First-principles data

formula  space group  case  theory  result
NiAs-type AlP(11-20) surface  -  10.7 Å film  PBEsol  N(E) within ~0.4 eV of EF 0.207 states/eV per atom
NiAu4Cu2  I4/mmm  Cd on the Au site, 25% Cd  r²SCAN  N(E) within ~0.4 eV of EF 0.396 states/eV per atom
CaRhAl11  P-1  neutral C at an interstitial site, 26-atom cell  PBEsol  N(E) within ~0.4 eV of EF 0.359 states/eV per atom
Ta3WSe8  Cm  neutral Se-site vacancy (site 8 of 8), 36-atom cell  optB88-vdW  N(E) within ~0.4 eV of EF 0.361 states/eV per atom
Co2B  I4/mcm  Ta on the Co site, 1 in 16  r²SCAN  N(E) within ~0.4 eV of EF 0.646 states/eV per atom; electron spin polarization in an energy window around EF -45.82 %; total magnetization of the cell 17.51 μB; largest single-site spin moment (m_max) 1.656 μB
Sc4IrCoNi2  R-3m  Ti on the Sc site (8-fold site), 1 in 16  r²SCAN  N(E) within ~0.4 eV of EF 0.629 states/eV per atom
Sc8Te3Se5  Imm2  -  PBEsol  N(E) within ~0.4 eV of EF 0.583 states/eV per atom; mixing energy relative to ScTe and ScSe in the P63/mmc structure 43.73 meV/atom
Sc6Ag5Bi  C2/m  Nb on the Sc site (next to 6 Ag, 2 Bi and 6 Sc), 1 in 12  r²SCAN+SOC  N(E) within ~0.4 eV of EF 0.804 states/eV per atom